Relaxed structures from a DFT study of PH3 adsorbed on bare monoclinic WO3(001)

They can include metastable forms and reference structures, such as a clean host or a free molecule. Learned potentials proposed many of the starting structures, and made any amorphous part.

A slab (H3O96PW32), relaxed in r2SCAN+rVV10 with the first 64 atoms held:
132
Lattice="10.4162 0 0 -0.0416 10.4161 0 0 0 33" pbc="T T F"
O 4.424 1.112 5
O 9.318 1.441 5.007
O 9.612 6.32 5
O 4.089 6.649 5.007
W 4.149 1.048 6.661
W 9.277 1.123 6.662
O 8.126 4.812 6.746
O 2.88 4.854 6.699
W 4.048 6.331 6.662
W 9.336 6.256 6.661
O 2.897 10.02 6.746
O 8.067 10.062 6.699
O 2.665 2.281 6.782
O 5.561 5.127 6.781
O 7.852 7.489 6.782
O 0.332 10.335 6.781
O 7.856 2.3 7.171
O 0.109 2.528 7.24
O 5.28 2.561 7.194
O 0.368 5.108 7.168
O 2.628 7.508 7.171
O 5.297 7.737 7.24
O 0.051 7.769 7.194
O 5.555 10.316 7.168
W 1.564 3.659 7.407
W 6.673 3.763 7.408
W 6.751 8.867 7.407
W 1.444 8.971 7.408
O 9.296 0.739 8.964
O 3.805 1.02 8.976
O 4.067 5.947 8.964
O 8.992 6.228 8.976
O 1.916 3.687 9.095
O 6.723 4.072 9.104
O 7.103 8.895 9.095
O 1.494 9.28 9.104
W 4.215 0.994 10.665
W 9.344 1.102 10.664
O 0.459 2.131 10.727
O 5.624 2.179 10.667
O 8.207 2.538 10.728
O 0.05 4.708 10.725
W 9.402 6.202 10.665
W 4.115 6.31 10.664
O 5.646 7.339 10.727
O 0.395 7.387 10.667
O 2.978 7.746 10.728
O 5.237 9.916 10.725
O 3.039 2.491 11.233
O 5.211 4.751 11.222
O 2.626 5.152 11.223
O 8.226 7.699 11.233
O -0.018 9.959 11.222
O 7.813 10.36 11.223
W 1.601 3.622 11.293
W 6.707 3.693 11.293
O 7.883 5.107 11.284
W 6.788 8.83 11.293
W 1.478 8.902 11.293
O 2.654 10.315 11.284
O 4.554 1.029 12.857
O 9.432 1.367 12.868
O 9.741 6.237 12.857
O 4.203 6.575 12.868
O 6.739 3.252 12.976
O 1.204 3.585 12.988
O 1.51 8.463 12.977
O 6.39 8.793 12.988
W 9.461 0.917 14.549
W 4.157 0.985 14.549
O 3.07 4.712 14.547
W 4.233 6.125 14.548
O 8.252 9.924 14.545
O 2.72 2.122 14.61
O 8.324 4.671 14.62
O 5.745 5.087 14.621
W 9.346 6.193 14.562
O 7.917 7.34 14.627
O 3.098 9.876 14.606
O 0.514 10.294 14.623
O 7.966 2.084 15.11
O 5.291 2.492 15.114
O 0.5 5.122 15.11
O 2.742 7.292 15.113
O 0.076 7.703 15.126
O 5.678 10.336 15.103
O 0.131 2.442 15.186
W 6.819 3.512 15.174
W 1.542 3.611 15.173
O 5.321 7.649 15.183
W 1.598 8.723 15.177
W 6.726 8.826 15.175
O 9.431 0.537 16.724
O 3.854 0.915 16.748
O 4.216 5.75 16.728
O 9.074 6.128 16.755
O 1.981 3.582 16.86
O 6.857 3.866 16.877
O 7.127 8.833 16.867
O 1.674 9.111 16.875
W 4.213 0.939 18.435
W 9.496 0.855 18.418
W 4.277 6.064 18.423
W 9.445 6.155 18.461
O 0.467 7.309 18.504
O 0.49 2.029 18.622
O 5.651 2.076 18.613
O 0.171 4.663 18.569
O 5.673 7.252 18.629
O 8.325 2.328 18.661
O 3.108 7.544 18.676
O 5.332 9.905 18.686
O 8.292 7.578 18.987
O 0.134 9.889 19.039
O 3.106 2.335 19.075
W 1.633 3.552 19.138
O 5.353 4.684 19.062
O 2.797 5.03 19.086
O 8.023 4.982 19.07
W 1.674 8.713 19.145
O 7.988 10.247 19.106
W 6.902 3.507 19.158
W 6.83 8.761 19.16
O 2.823 10.198 19.17
O 6.891 3.219 20.825
O 1.284 3.53 20.796
O 1.569 8.351 20.797
O 6.567 8.658 20.829
P 9.807 6.129 21.272
H 9.1 5.101 21.926
H 0.63 6.009 21.923
H 9.283 7.238 21.964

A slab (H3O96PW32), relaxed in r2SCAN+rVV10 with the first 64 atoms held:
132
Lattice="10.4162 0 0 -0.0416 10.4161 0 0 0 33" pbc="T T F"
O 4.424 1.112 5
O 9.318 1.441 5.007
O 9.612 6.32 5
O 4.089 6.649 5.007
W 4.149 1.048 6.661
W 9.277 1.123 6.662
O 8.126 4.812 6.746
O 2.88 4.854 6.699
W 4.048 6.331 6.662
W 9.336 6.256 6.661
O 2.897 10.02 6.746
O 8.067 10.062 6.699
O 2.665 2.281 6.782
O 5.561 5.127 6.781
O 7.852 7.489 6.782
O 0.332 10.335 6.781
O 7.856 2.3 7.171
O 0.109 2.528 7.24
O 5.28 2.561 7.194
O 0.368 5.108 7.168
O 2.628 7.508 7.171
O 5.297 7.737 7.24
O 0.051 7.769 7.194
O 5.555 10.316 7.168
W 1.564 3.659 7.407
W 6.673 3.763 7.408
W 6.751 8.867 7.407
W 1.444 8.971 7.408
O 9.296 0.739 8.964
O 3.805 1.02 8.976
O 4.067 5.947 8.964
O 8.992 6.228 8.976
O 1.916 3.687 9.095
O 6.723 4.072 9.104
O 7.103 8.895 9.095
O 1.494 9.28 9.104
W 4.215 0.994 10.665
W 9.344 1.102 10.664
O 0.459 2.131 10.727
O 5.624 2.179 10.667
O 8.207 2.538 10.728
O 0.05 4.708 10.725
W 9.402 6.202 10.665
W 4.115 6.31 10.664
O 5.646 7.339 10.727
O 0.395 7.387 10.667
O 2.978 7.746 10.728
O 5.237 9.916 10.725
O 3.039 2.491 11.233
O 5.211 4.751 11.222
O 2.626 5.152 11.223
O 8.226 7.699 11.233
O -0.018 9.959 11.222
O 7.813 10.36 11.223
W 1.601 3.622 11.293
W 6.707 3.693 11.293
O 7.883 5.107 11.284
W 6.788 8.83 11.293
W 1.478 8.902 11.293
O 2.654 10.315 11.284
O 4.554 1.029 12.857
O 9.432 1.367 12.868
O 9.741 6.237 12.857
O 4.203 6.575 12.868
O 6.749 3.267 12.978
O 1.201 3.598 13.013
O 1.514 8.478 12.979
O 6.38 8.805 12.986
W 9.435 0.942 14.557
W 4.203 1.012 14.562
O 2.714 2.132 14.618
O 3.055 4.716 14.574
O 5.72 5.086 14.645
W 4.237 6.183 14.563
W 9.351 6.253 14.555
O 7.882 7.34 14.579
O 8.242 9.927 14.558
O 8.319 4.696 14.664
O 3.085 9.901 14.658
O 0.484 10.295 14.664
W 1.548 3.627 15.033
O 7.964 2.092 15.112
O 5.304 2.498 15.088
O 0.49 5.108 15.11
O 2.726 7.296 15.101
O 0.067 7.705 15.092
O 5.668 10.328 15.125
O 0.14 2.462 15.154
W 6.84 3.565 15.194
O 5.31 7.657 15.184
W 1.612 8.771 15.194
W 6.749 8.833 15.178
O 3.862 0.978 16.745
O 4.19 5.748 16.73
O 9.027 6.21 16.728
O 9.448 0.604 16.762
O 1.956 3.574 16.878
O 6.848 3.866 16.905
O 7.175 8.797 16.858
O 1.64 9.066 16.906
W 4.207 0.924 18.436
W 4.264 6.094 18.422
W 9.348 6.187 18.424
W 9.438 0.853 18.47
O 0.208 4.756 18.571
O 5.656 7.297 18.59
O 5.392 9.949 18.59
O 8.289 2.317 18.744
W 1.645 3.544 18.713
O 0.394 7.325 18.72
O 3.077 7.519 18.728
O 0.451 2.126 18.765
O 5.618 2.116 18.754
O 3.067 2.365 19.033
O 5.388 4.768 19.13
O 2.809 5.008 19.116
O 8.102 4.971 19.13
O 8.258 7.545 19.095
O 0.192 9.972 19.102
O 8.02 10.203 19.111
W 6.863 3.51 19.246
W 1.638 8.715 19.229
W 6.777 8.752 19.182
O 2.877 10.184 19.165
O 1.38 3.667 20.803
O 6.446 8.727 20.84
O 6.873 3.283 20.922
O 1.652 8.414 20.901
H 1.899 6.037 21.343
H 3.56 4.536 21.575
P 2.165 4.684 21.617
H 1.827 4.509 22.967

A slab (H3O96PW32), relaxed in r2SCAN+rVV10 with the first 64 atoms held:
132
Lattice="10.4162 0 0 -0.0416 10.4161 0 0 0 33" pbc="T T F"
O 4.424 1.112 5
O 9.318 1.441 5.007
O 9.612 6.32 5
O 4.089 6.649 5.007
W 4.149 1.048 6.661
W 9.277 1.123 6.662
O 8.126 4.812 6.746
O 2.88 4.854 6.699
W 4.048 6.331 6.662
W 9.336 6.256 6.661
O 2.897 10.02 6.746
O 8.067 10.062 6.699
O 2.665 2.281 6.782
O 5.561 5.127 6.781
O 7.852 7.489 6.782
O 0.332 10.335 6.781
O 7.856 2.3 7.171
O 0.109 2.528 7.24
O 5.28 2.561 7.194
O 0.368 5.108 7.168
O 2.628 7.508 7.171
O 5.297 7.737 7.24
O 0.051 7.769 7.194
O 5.555 10.316 7.168
W 1.564 3.659 7.407
W 6.673 3.763 7.408
W 6.751 8.867 7.407
W 1.444 8.971 7.408
O 9.296 0.739 8.964
O 3.805 1.02 8.976
O 4.067 5.947 8.964
O 8.992 6.228 8.976
O 1.916 3.687 9.095
O 6.723 4.072 9.104
O 7.103 8.895 9.095
O 1.494 9.28 9.104
W 4.215 0.994 10.665
W 9.344 1.102 10.664
O 0.459 2.131 10.727
O 5.624 2.179 10.667
O 8.207 2.538 10.728
O 0.05 4.708 10.725
W 9.402 6.202 10.665
W 4.115 6.31 10.664
O 5.646 7.339 10.727
O 0.395 7.387 10.667
O 2.978 7.746 10.728
O 5.237 9.916 10.725
O 3.039 2.491 11.233
O 5.211 4.751 11.222
O 2.626 5.152 11.223
O 8.226 7.699 11.233
O -0.018 9.959 11.222
O 7.813 10.36 11.223
W 1.601 3.622 11.293
W 6.707 3.693 11.293
O 7.883 5.107 11.284
W 6.788 8.83 11.293
W 1.478 8.902 11.293
O 2.654 10.315 11.284
O 4.554 1.029 12.857
O 9.432 1.367 12.868
O 9.741 6.237 12.857
O 4.203 6.575 12.868
O 6.742 3.277 12.979
O 1.207 3.586 13.015
O 1.508 8.49 12.98
O 6.394 8.795 12.987
W 4.26 0.989 14.57
W 9.407 0.99 14.566
O 3.044 4.728 14.601
W 4.213 6.236 14.572
W 9.402 6.232 14.563
O 7.906 7.335 14.621
O 8.235 9.939 14.582
O 2.726 2.134 14.658
O 8.303 4.707 14.683
O 5.691 5.081 14.681
O 3.07 9.916 14.677
O 0.457 10.293 14.701
W 1.588 3.598 15.013
O 7.956 2.111 15.104
O 5.311 2.482 15.101
O 0.48 5.083 15.105
O 2.725 7.321 15.096
O 0.079 7.692 15.106
O 5.665 10.3 15.115
O 0.146 2.453 15.17
W 6.819 3.614 15.209
O 5.324 7.65 15.191
W 1.592 8.82 15.209
W 6.803 8.803 15.192
O 9.42 0.614 16.791
O 3.869 0.976 16.772
O 4.168 5.765 16.754
O 9.043 6.196 16.76
O 1.943 3.579 16.906
O 6.837 3.87 16.931
O 7.173 8.796 16.891
O 1.631 9.074 16.934
W 4.252 6.104 18.44
W 4.208 0.928 18.459
W 9.427 0.864 18.492
W 9.356 6.183 18.451
O 0.192 4.745 18.641
O 5.669 7.284 18.607
O 5.372 9.938 18.627
W 1.65 3.54 18.712
O 0.409 7.319 18.721
O 0.465 2.114 18.767
O 5.628 2.11 18.758
O 8.302 2.342 18.772
O 3.091 7.548 18.75
O 3.084 2.382 19.067
O 5.366 4.762 19.143
O 2.793 5.027 19.121
O 8.077 4.991 19.146
O 8.278 7.56 19.117
O 0.169 9.969 19.121
O 7.998 10.222 19.132
W 6.852 3.524 19.247
W 1.63 8.728 19.228
W 6.781 8.748 19.187
O 2.852 10.209 19.18
O 1.393 3.647 20.825
O 6.451 8.71 20.846
O 6.853 3.293 20.923
O 1.636 8.422 20.899
H 1.849 6.029 21.36
H 3.544 4.575 21.603
P 2.145 4.683 21.64
H 1.81 4.508 22.99
